{"compound": "cubic CaScRuH6", "space_group": "F-43m, No. 216", "method": "r2SCAN meta-GGA", "site magnetic moment (max.) [Bohr magnetons]": 0.28, "magnetic polarization J [T]": 0.08, "absolute spin polarisation at the Fermi level [%]": 36, "FM stabilisation energy against the most favourable competing order [meV per magnetic atom]": 4}
{"compound": "hureaulite (Mn5(HPO4)2(PO4)2·4H2O)", "method": "r2SCAN+U", "remark": "the magnetic order is undecided", "site magnetic moment (max.) [Bohr magnetons]": 4.27, "magnetic polarization J [T]": 0.15, "FM stabilisation energy against the most favourable competing order [meV per magnetic atom]": -4}
{"compound": "orthorhombic FeNiCuGe", "space_group": "Pmmm, No. 47", "method": "r2SCAN meta-GGA", "site magnetic moment (max.) [Bohr magnetons]": 2.69, "magnetic polarization J [T]": 0.00, "absolute spin polarisation at the Fermi level [%]": 0.0, "FM stabilisation energy against the most favourable competing order [meV per magnetic atom]": -38.3}
{"compound": "rhombohedral Li2Rh3Ge", "space_group": "R-3m, No. 166", "method": "r2SCAN meta-GGA", "remark": "the magnetic order is undecided", "site magnetic moment (max.) [Bohr magnetons]": 0.31, "magnetic polarization J [T]": 0.00, "absolute spin polarisation at the Fermi level [%]": 0.0, "FM stabilisation energy against the most favourable competing order [meV per magnetic atom]": -3}